[r2SCAN] Pt₃In₂Sb in Cmcm: states at the Fermi level per eV per atom of its element (Pt 5d) = 0.23, states at the Fermi level per eV per atom of its element (In 5s) = 0.074, states at the Fermi level per eV per atom of its element (In 5p) = 0.37, states at the Fermi level per eV per atom of its element (Sb 5s) = 0.065, states at the Fermi level per eV per atom of its element (Sb 5p) = 0.42
[r2SCAN] Ag5SbS6 in C2/m: interband ε2 (0.5 eV) = 70, interband ε2 (0.75 eV) = 29, interband ε2 (1 eV) = 19, interband ε2 (1.25 eV) = 11, interband ε2 (1.5 eV) = 6.1, interband ε2 (2 eV) = 3.7
[r2SCAN+U] Y2CoCrO6 in P21/c: bulk over shear modulus = 1.95, longitudinal sound speed = 7.54 km/s, transverse sound speed = 4.16 km/s, mean sound speed = 4.64 km/s, Debye temperature = 628 K, minimum lattice thermal conductivity = 1.8 W/(m K)
[r2SCAN] Cs3Au3Tl in C2/m: energy of formation = -0.30 eV/atom
[r2SCAN] CrTa₂Se₄ in C2/m: log moment slope with log volume = 0.67, hydrostatic bulk modulus = 81.8 GPa
[r2SCAN] NiRu2Ir2 in C2/c: resistivity times mean free path along worst axis = 12.6 ×10⁻¹⁶ Ω m², spin polarisation of current = -24 %
[r2SCAN] Pd₈Sb in I4/mmm: colour CIELAB (L*) = 85, colour CIELAB (a*) = 0.00, colour CIELAB (b*) = 5, colour CIELAB (C*) = 5
[r2SCAN] Sr₁₂Ga₆Sn in Im3̄: quadrupole coupling size (Ga) = 22.8 MHz, highest NQR line (Ga) = 11.6 MHz, field gradient Vzz (Sn) = 0.00 ×10²¹ V/m²
[r2SCAN] SmAgPb in P6₃mc: volume = 25.6 Å³/atom
[r2SCAN] MgCd₂UO₆ in P2₁/c: mean Bader charge (Mg) = 1.77 e, mean Bader charge (Cd) = 1.33 e, mean Bader charge (U) = 2.95 e, mean Bader charge (O) = -1.23 e
[r2SCAN with spin–orbit coupling] Cu₂ZnO₄ in Pbcm: valence spin splitting = 0.00 meV, valence spin splitting coefficient α = 0.00 eV Å, conduction spin splitting = 0.00 meV, conduction spin splitting coefficient α = 0.00 eV Å
[r2SCAN+rVV10] RbRhNpS₃ in P2₁/m: states at the Fermi level per eV per atom of its element (Rh 4d) = 1.11, states at the Fermi level per eV per atom of its element (Np 6d) = 0.11, states at the Fermi level per eV per atom of its element (Np 5f) = 0.60, states at the Fermi level per eV per atom of its element (S 3p) = 0.21
[r2SCAN] Ti₆C₄P in Cmcm: states at the Fermi level per eV per atom of its element (Ti 3d) = 0.34, states at the Fermi level per eV per atom of its element (C 2p) = 0.035, states at the Fermi level per eV per atom of its element (P 3p) = 0.024
[r2SCAN] Sc₂HfCo₃ in P4/mmm: resistivity times mean free path along worst axis = 15.3 ×10⁻¹⁶ Ω m², spin polarisation of current = 61 %
[r2SCAN] CaPd₅Si in P4/mmm: bulk modulus = 132 GPa
[r2SCAN] CaZn₃Ga₂ in Immm: colour CIELAB (L*) = 85, colour CIELAB (a*) = -1, colour CIELAB (b*) = -1, colour CIELAB (C*) = 2